Simulation summary

IrTi (Pm3̄m) by MACE-MPA-0 (machine-learned potential) → E − E(Cmmm) 81.66 meV per atom
NbW (Cmme) by HSE06 (remark: doubtful: it includes the strain energy of another functional's geometry) → E − E(Cmmm) 6.99 meV per atom
MoW (Fd3̄m) by LDA (VWN) (remark: doubtful: it includes the strain energy of another functional's geometry) → E − E(Cmmm) -4.08 meV per atom